Calculated properties

At the DFT-r2SCAN level, bradaczekite (NaCu4(AsO4)3) shows a formation energy from the elements of -1.2 eV atom⁻¹.
According to r²SCAN+rVV10 shifted to the HSE06 gap, trigonal yttrium monoxide (#164) has an ordinary index n_o at 589 nm (E ⊥ c) of 2.67 and a c-axis refractive index at 589 nm of 2.84.
According to DFT-r2SCAN, orthorhombic LaCu4Ge2 (#65) has a CIE 1976 lightness of 78, a CIE 1976 a* coordinate of -1, a b* coordinate in CIELAB colour space of 5 and a CIELAB chroma C* of 5.
At the DFT-r2SCAN level, tetragonal NdCoSi3 (#107) shows a Bader volume averaged over Nd sites of 17.9 Å3, a Bader volume averaged over Co sites of 14.8 Å3 and a Bader volume averaged over Si sites of 16.1 Å3.
According to DFT-r2SCAN, rhombohedral Zr3Co8Pt (#160) has a G of 59.8 GPa, a Young's modulus of 161 GPa, a Poisson's ratio ν of 0.35, a crystallographic density D_x of 9.59 g cm⁻³, a bulk modulus under hydrostatic loading of 176 GPa and a Ranganathan–Ostoja-Starzewski anisotropy index of 0.13.
At the DFT-r2SCAN level, Ti2PtAl (F-43m) shows a magnetic moment per atom of 0.8 Bohr magnetons per atom.
According to DFT-r2SCAN, triclinic CuSeF6 (#2) has a mean atomic volume of 13 Å^3/atom.
At the DFT-r2SCAN level, orthorhombic Sr2PtSi3 (#69) shows a small-sphere absorption in water over the 400–700 nm range of 13 μm²/μm³ and a small-sphere absorption in water over the 700–1350 nm range of 8.1 μm²/μm³.